Simulation summary

Formula  Space group  Case  Method  Remark  Result  expt.
Fe6TaZr2  R-3m  u: 6.3, double counting: fixed, bands: r2scan, kelvin: 600  r2SCAN+DMFT at 600 K with U = 6.3 eV and a fixed double counting  -  relative DMFT spectral weight of the magnetic ions at the poorer gap edge (taken as 0 for no gap or a gap set by a wide band) 0.00 %  -
HTi2V3  I-4m2  -  r2SCAN meta-GGA  -  G-modulus 40 GPa; modulus of elasticity in tension 107 GPa  -
K8Nb5O24Os3  I4/mmm  -  r2SCAN meta-GGA  -  density ρ 5.81 g/cm^3; energy above the convex hull of competing phases 4 meV per atom; E_coh 5.57 eV per atom  -
EuHfF7  P21  -  the free ion's multiplets  -  theoretical free-ion effective moment per f ion at 300 K 3.1 μ_B  -
VPO5  Pmmn  no spin  r2SCAN meta-GGA  -  E_f -2.25 eV per atom  VPO5 (phase not stated): formation enthalpy = -1658.5 kJ/mol, or -2.4556 eV/atom (298 K)
B8Ni  Pm  -  r2SCAN meta-GGA  -  magnetic moment 0.00 Bohr magnetons per atom  -
C3Mo2TaV2  I4/mmm  -  DFT (PBEsol)  -  magnetic moment 0.00 Bohr magnetons per atom  -
Co2Ge2Nd  I4/mmm  -  r2SCAN meta-GGA  -  density ρ 8.13 g/cm^3; energy above the convex hull of competing phases -36 meV per atom; total DOS at the Fermi energy 0.54 per eV per atom  -
BBeNb(11-21) surface  P-6m2  -  r2SCAN meta-GGA  -  γ_surf 3.60 J m⁻²  -
BaCoRuH6  Cc  -  r2SCANh  -  calculated E_g (direct) 2.13 eV; density ρ 5.06 g/cm^3; energy above the convex hull of competing phases 43 meV per atom  -
SrGe2O5  P43  -  r2SCAN+U  -  magnetic moment 0.00 Bohr magnetons per atom  -
Cs3Pb4Tl2  Immm  -  r2SCAN meta-GGA  -  density ρ 6.75 g/cm^3; energy above the convex hull of competing phases 35 meV per atom; E_coh 2.20 eV per atom  -
O5Sc2W  C2/m  -  r2SCAN meta-GGA  -  density ρ 6.49 g/cm^3; energy above the convex hull of competing phases 32 meV per atom; E_coh 6.96 eV per atom  -
As4PRh5  P2_1/c  -  r2SCAN+rVV10  -  volume per atom 15.6 Å^3/atom  -
BiFSn2  P2_1/m  -  r2SCAN+rVV10  -  magnetic moment 0.00 Bohr magnetons per atom  -
PtTe  R-3m  -  r2SCAN meta-GGA  -  compression modulus 41 GPa  -
Cr2SnTe5  C2/m  -  r2SCAN+rVV10  -  volume per atom 27.7 Å^3/atom  -
CdF4Na4O  P4/mmm  -  r2SCAN meta-GGA  -  volume per atom 12.3 Å^3/atom  -
MnFe2IrB2  I41md  (110) surface  r2SCAN meta-GGA  -  γ_surf 2.18 J m⁻²  -
O6Sr2TaW  I4/m  -  r2SCAN meta-GGA  -  density ρ 8.14 g/cm^3; energy above the convex hull of competing phases 146 meV per atom; E_coh 6.53 eV per atom  -
As2BaHg2O8  R-3  -  r2SCAN meta-GGA  -  magnetic moment 0.00 Bohr magnetons per atom  -
BFeNi  P4/nbm  -  r2SCAN meta-GGA  the magnetic order is undecided  maximum atomic magnetic moment μ_max 2.39 μ_B; saturation magnetisation μ_0M_s 1.10 T; absolute spin polarisation at the Fermi level 33 %; energy of the lowest non-ferromagnetic order relative to the ferromagnetic state 3 meV per magnetic atom  -
Ba2Ge2NiP5  P-1  -  r2SCAN meta-GGA  -  magnetic moment 0.00 Bohr magnetons per atom  -
Mn3Pd  P6_3/mmc  -  r2SCAN meta-GGA  -  net magnetization μ₀M with unconstrained spin directions 0.00 T; stabilization energy of the lowest collinear or noncollinear state relative to the ferromagnet 201 meV per magnetic atom  -